When the recoil ejection of SiF from the surface of Si(100)-(2×1), with one Cl on each dimer atom, then modified (Cl replaced by F: 5.1 per nm²) (kick along the outward normal to the group SiF as a whole, which has 3 Si-Si bonds to the surface and whose Si lies 1.93 Å below the highest atom, 1.18 nm² cell at 0 K) is calculated with PBEsol on r2SCAN geometries (remark: the same calculation in r2SCAN missed its lab check on differences between elements' cohesive energies), the unrelaxed binding energy of SiF (cost of removal as a neutral unit, all atoms fixed) is 6.16 eV. We ran RPBE on r2SCAN geometries on the recoil ejection of F from the surface of (100)-oriented TiN with 11.2 × 10¹⁴ fluorine atoms/cm² added to its bare surface (outermost F coordinated to 1 Ti of the surface, kicked straight out along the normal, lateral cell area 0.71 nm², 0 K) (remark: not checked against measurements) and found that its ΔE for removal of neutral F to infinity (all atoms frozen) is 5.21 eV. We ran PBEsol on r2SCAN geometries on the recoil ejection of SiH2 from the surface of H-terminated Si0.5Ge0.5(100)-(2×1) (one H per dimer atom) after addition of 1.6 HCl per nm² (kick along the outward normal to the group SiH2 as a whole, which has 1 Si-Si and 1 Si-Ge bonds to the surface and whose Si lies 1.87 Å below the highest atom, 1.22 nm² cell at 0 K) (remark: not checked against measurements) and found that its unrelaxed binding energy of SiH2 (cost of removal as a neutral unit, all atoms fixed) is 4.87 eV. We ran HSE06 on r2SCAN geometries on the recoil ejection of SiH from the surface of α-cristobalite SiO2(101) with 4.9 Si-H per nm² (entire SiH fragment knocked perpendicularly away from the surface, initially held by 3 Si–O bonds with its Si atom 1.35 Å lower than the highest atom, lateral cell area 1.63 nm², 0 K) (remark: not checked against measurements) and found that its unrelaxed binding energy of SiH (cost of removal as a neutral unit, all atoms fixed) is 16.22 eV. When the recoil ejection of N from the surface of rearranged amorphous Si3N4 with F and NH (nitrogen at a depth of 1.35 Å from the slab's highest atom, attached through 3 N–Si bonds, recoiling perpendicularly outward, 0 K, 1.16 nm² cell) is calculated with r2SCAN meta-GGA (remark: not checked against measurements; a learned potential made the glass), the ΔE for removal of neutral N to infinity (all atoms frozen) is 9.56 eV. When the recoil ejection of OH from the surface of hydroxylated monoclinic ZrO2(-111), with 4.5 bridging OH per nm² (entire OH fragment knocked perpendicularly away from the surface, initially held by 2 O–Zr bonds with its O atom 0.39 Å lower than the highest atom, lateral cell area 1.33 nm², 0 K) is calculated with r2SCAN+rVV10 on r2SCAN geometries (remark: not checked against measurements), the unrelaxed binding energy of OH (cost of removal as a neutral unit, all atoms fixed) is 5.74 eV. When the recoil ejection of N from the surface of clean AlN(10-10) surface (kick 50° from the outward normal at a random open azimuth to the N atom, which has 3 N-Al bonds to the surface and is outermost, 0.93 nm² cell at 0 K) is calculated with HSE06 on r2SCAN geometries (remark: not checked against measurements), the ΔE for removal of neutral N to infinity (all atoms frozen) is 8.84 eV. When the recoil ejection of OH from the surface of aminated monoclinic HfO2(001), with 3.8 bridging NH2 and 3.8 bridging OH per nm² (entire OH fragment knocked perpendicularly away from the surface, initially held by 2 O–Hf bonds with its O atom 1.69 Å lower than the highest atom, lateral cell area 1.06 nm², 0 K) is calculated with r2SCAN meta-GGA (remark: not checked against measurements), the unrelaxed binding energy of OH (cost of removal as a neutral unit, all atoms fixed) is 6.69 eV. We ran r2SCAN+rVV10 on r2SCAN geometries on the recoil ejection of Ge from the surface of bare (100) face of Ge with tilted dimers in p(2×2) periodicity (kick along the outward normal to the Ge atom, which has 3 Ge-Ge bonds to the surface and is outermost, 1.28 nm² cell at 0 K) (remark: the same calculation in r2SCAN missed its lab check on differences between elements' cohesive energies) and found that its ΔE for removal of neutral Ge to infinity (all atoms frozen) is 5.29 eV. We ran PBEsol on r2SCAN geometries on the recoil ejection of Cu from the surface of bare (110) face of Cu (kick along the outward normal to the Cu atom, which has 11 Cu-Cu bonds to the surface and lies 1.14 Å below the highest atom, 0.72 nm² cell at 0 K) (remark: the same calculation in r2SCAN missed its lab check on differences between elements' cohesive energies) and found that its ΔE for removal of neutral Cu to infinity (all atoms frozen) is 5.25 eV.